First-principles data

At the PBE0-D3(BJ)//ωB97X-D3(BJ) level, the reactant complex of the gas-phase reaction SiCl3(CH2CH2CH3) + Si(O)(OSiH3)3 → SiCl3(CH2CH2CH2) + Si(OH)(OSiH3)3 (doublet; second reactant: a molecular model of a non-bridging oxygen, which is an Si-O radical; surface modeled: silica) (remark: not checked against measurements) shows an enthalpy at 298 K relative to the separated reactants of -26.2 kJ/mol.
According to r2SCAN-D4//ωB97X-D3(BJ), the reactant complex of the gas-phase reaction MoOF4 + Si(NH2)(OSiH3)3 → MoO(NHSi(OSiH3)3)F3 + HF (singlet; second reactant: a molecular model of an amino group on oxide; surface modeled: silicon oxynitride) (remark: not checked against measurements) has an enthalpy at 298 K relative to the separated reactants of -86.5 kJ/mol.
According to r2SCAN-D4//ωB97X-D3(BJ), an oxidative-addition intermediate in the homogeneous gas reaction between W(CO)5 and CH4 that produces WH(CH3)(CO)5 (S = 0, old bonds retained and new bonds formed, not on the reaction path) (remark: not checked against measurements) has an enthalpy at 298 K relative to the separated reactants of -39.1 kJ/mol.
At the PW6B95-D3(BJ)//ωB97X-D3(BJ) level, the pre-reaction complex of the gas-phase addition WO2Cl2 + HCHO → W(HCOO)(OH)Cl2 (multiplicity = 1) (remark: not checked against measurements; strong spin-orbit coupling is left out) shows an enthalpy at 298 K relative to the separated reactants of -38.1 kJ/mol.
According to r2SCAN-D4//ωB97X-D3(BJ), the reactant complex (RC) for ScCl3 + (CH3)2NNH2 → Sc(CH3N(CH3)NH)Cl2 + HCl (protolysis, gas phase) (multiplicity = 1) (remark: not checked against measurements) has an enthalpy at 298 K relative to the separated reactants of -178.6 kJ/mol.
At the PW6B95-D3(BJ)//ωB97X-D3(BJ) level, the pre-reactive complex for gas-phase ligand exchange between Ir(CH2CHCH2)(CO)3 and BH3 to form IrH(CO)3 and BH2CH2CHCH2 (multiplicity = 1) (remark: not checked against measurements) shows an enthalpy at 298 K relative to the separated reactants of -50.2 kJ/mol.
At the PW6B95-D3(BJ)//ωB97X-D3(BJ) level, the GeCl3CH2CH3···Al(C2H5)2Cl product complex formed by gas-phase ligand exchange between GeCl4 and Al(C2H5)3 (multiplicity = 1) (remark: not checked against measurements) shows an enthalpy at 298 K relative to the separated reactants of -183.3 kJ/mol.
At the PW6B95-D3(BJ)//ωB97X-D3(BJ) level, the reactant complex of the gas-phase abstraction Ru(dmbd)(CO)3 + H → Ru(CH3C(CH2)C(CH2)CH2)(CO)3 + H2 (doublet; dmbd: 2,3-dimethylbutadiene) (remark: not checked against measurements) shows an enthalpy at 298 K relative to the separated reactants of -76.1 kJ/mol.
According to r2SCAN-D4//ωB97X-D3(BJ), the product complex of the gas-phase ligand exchange MoO2Br2 + AlH3 → MoH(O)2Br + AlH2Br (singlet) (remark: not checked against measurements) has an enthalpy at 298 K relative to the separated reactants of -143.6 kJ/mol.
According to r2SCAN-D4//ωB97X-D3(BJ), the MoHCl3···AlH2Cl product complex formed by gas-phase ligand exchange between MoCl4 and AlH3 (triplet multiplicity) (remark: not checked against measurements) has an enthalpy at 298 K relative to the separated reactants of -163.2 kJ/mol.
At the PW6B95-D3(BJ)//ωB97X-D3(BJ) level, an intermediate of the gas-phase reaction Si(OCH3)3(CH2CH2CH3) + cyclo[OSiH2OSiH2OSiH2] → Si(OCH3)2(CH2CH2CH3)(OSiH2OSiH2OSiH2OCH3) (singlet, with both the old and the new bonds; second reactant: a molecular model of a siloxane ring of three Si; surface modeled: silica) (remark: not checked against measurements) shows an enthalpy at 298 K relative to the separated reactants of 22.6 kJ/mol.
At the PBE0-D3(BJ)//ωB97X-D3(BJ) (ωB97X-V for some structures) level, the WH(O)F3···Al(CH3)2F product complex formed by gas-phase ligand exchange between WOF4 and AlH(CH3)2 (multiplicity = 1) (remark: not checked against measurements) shows an enthalpy at 298 K relative to the separated reactants of -165.4 kJ/mol.